| Compound | Space group | Case | Theory | Remark | Result |
|---|---|---|---|---|---|
| Zr5GeN8 | I-4, tetragonal | - | DFT (r2SCAN) | doubtful: the cell and its end members may not have kept one structure | enthalpy of mixing ΔH_mix from the I-43d end members Zr3N4 and Ge3N4 165.9 meV per atom |
| Rh3Sn7 | Im-3m, cubic | - | DFT (r2SCAN) | - | lattice parameter a 9.416 angstrom |
| Fe2Al | I41/amd, tetragonal | (001) facet, 11.2 Å film | DFT (PBEsol) | - | electronic DOS in a window of about ±0.2 eV centered on the Fermi energy 0.801 states/eV per atom; spin polarization around the Fermi energy -47.66 %; largest atomic spin magnetic moment 2.299 μB |
| ScAlInTe4 | Imma | - | BEEF-vdW | doubtful: it includes the strain energy of another functional's geometry | enthalpy of mixing ΔH_mix from the Imma end members ScIn2Te4 and ScAl2Te4 -0.322 meV per atom |
| AgIn3Sb2Te2 | P-4m2 | Cd substituting for In (next to 2 Sb and 2 Te), 1 in 12 | hybrid DFT (HSE06) | - | ΔE_sub 0.59 eV |
| Ga2STe2 | Imm2, orthorhombic | (100) facet, 10.3 Å film | HSEsol+SOC | - | ionization potential 5.94 eV |
| BaSr2RhO5 | Immm | (010) surface, 8.9 Å film | DFT (PBEsol) | - | magnetic moment 0.10 Bohr magnetons per atom |
| Ni2Pt2Al3Si5 | Fmm2 | - | DFT (PBEsol) | - | enthalpy of mixing ΔH_mix from the P4/mmm end members NiPtAl4 and NiPtSi4 -100.6 meV per atom |
| ScBi4SbTe9 | Cm, monoclinic | - | DFT-LDA | - | direction-averaged hole mass mh (harmonic mean) 0.314 m0 |
| WMoS2Se2 | Pmc21 | - | r2SCAN+D3(BJ) | - | ΔHf -0.85 eV atom⁻¹ |
| tetragonal Zn2TiO4 | - | Ag on the Zn site (Ag(Zn)) (6-fold site), 1 in 8 | DFT (r2SCAN) | - | total spin magnetic moment of the cell 1 μB; largest atomic spin magnetic moment 0.454 μB |
| CuNi2GeO6 | R3, rhombohedral | neutral Ni-site vacancy (V(Ni)) (site 1 of 2), 40-atom cell | DFT (r2SCAN) | - | average outward displacement of the defect's nearest neighbors 0.136 angstrom; largest displacement of a host atom 0.191 angstrom |
| Hf2ZrS2Se4 | C2/m | sheet, 1 layer | rVV10 | - | direction-averaged hole mass mh (harmonic mean) 0.198 m0 |
| C3N2H4I | C2/m, monoclinic | two-dimensional structure, 1 layer | rVV10 | - | electron affinity χ 3.19 eV |
| B2 DyCd | - | (110) facet, 10.5 Å film | DFT (PBEsol) | doubtful | electronic DOS in a window of about ±0.2 eV centered on the Fermi energy 4.181 states/eV per atom |
| L10 VIr | P4/mmm, tetragonal | Pt on the Ir site (Pt(Ir)), 1 in 16 | r2SCAN+SOC | - | electronic DOS in a window of about ±0.4 eV centered on the Fermi energy 1.007 states/eV per atom |
| V3W3N4 | P4mm | (110) surface, 6.1 Å film | MS-B86bl | - | electronic DOS in a window of about ±0.2 eV centered on the Fermi energy 0.588 states/eV per atom |
| SrLaCu2As2 | P-3m1 | - | DFT (PBEsol) | - | electronic DOS in a window of about ±0.4 eV centered on the Fermi energy 0.356 states/eV per atom |
| Zr2Ta2AlC3 | P3m1 | neutral Al vacancy (next to 6 Al and 6 Zr), 48-atom cell, from the pure elements | PET-OMAD-S (machine-learned potential) | - | ΔEf 2.34 eV |
| Cu2ZnSnSe4 | I-42m, tetragonal | Mg on the Cu site (Mg(Cu)), 1 in 8 | DFT (r2SCAN) | - | lattice parameter a 5.745 angstrom; length of lattice vector c 11.47 angstrom; average distance from the dopant site to its 4 nearest neighbors 2.561 angstrom; relative variation of the volume per atom 2.357 % |
| Ba3Pd2Ga2 | Immm, orthorhombic | - | DFT (r2SCAN) | - | mean atomic volume 30.2 Å³/atom |
| In3GaN2As2 | Cmm2, orthorhombic | - | DFT (PBEsol) | - | electronic DOS in a window of about ±0.4 eV centered on the Fermi energy 0.172 states/eV per atom |
| IrSn | P-3m1 | Li substituting for Ir, 1 in 18 | DFT (PBEsol) | - | ΔE_sub -0.39 eV |
| V2W | - | (10-10)-cut slab, about 11 Å thick ({211} on the underlying cubic axes), with Nb for the outermost V | DFT (r2SCAN) | - | electronic DOS in a window of about ±0.2 eV centered on the Fermi energy 1.073 states/eV per atom |